compound, symmetry, method, remark, energy of formation [eV per atom], lab value
BaTiSn2O6, #99, MACE-MPA-0 (machine-learned potential), doubtful: it relaxed to a cell whose proportions differ from the given one's by over 8%, -2.36, -
Mg3HgZnSe5, #160, PBEsol, -, -0.88, -
1T-niobium disulfide, #164, r2SCAN, doubtful: it includes the strain energy of another functional's geometry, -1.18, NbS2 (phase not stated): formation enthalpy -356 kJ/mol (298.15 K)
Ag4CoAl5, P4/mmm, r2SCAN, -, -0.11, -
Ti5Ni2Si2Ge2, #156, PBEsol, -, -0.39, -
Pb2SnTiO6, #225, PBEsol, -, -1.90, -
Sr2YFeO6, Fm-3m, PBEsol, -, -2.53, -
KInI3, #148, r2SCAN, -, -1.16, -
BaPdSn2, #62, r2SCAN, -, -0.63, -
Hf3WSi2C6, #156, MACE-MPA-0 (machine-learned potential), -, -0.02, -
Mg3Cd2HgSe6, #156, SG4, -, -0.77, -
TaPdHg2, P4/mmm, RPA@r2SCAN, -, 0.27, -
Ag2VPO6, #12, HSE06, -, -1.77, -
cubic titanium monoxide, -, RPA@r2SCAN, -, -2.48, "formation enthalpy -519.7 kJ/mol (cubic, 298 K)"
CaMoO4, P4/nbm, r2SCAN, -, -2.75, "CaMoO4 (I41/a): formation enthalpy -1541.4 kJ/mol (single crystal, 298 K)"
Mg2Hf2Ti, #139, SCAN, doubtful: it includes the strain energy of another functional's geometry, 0.01, -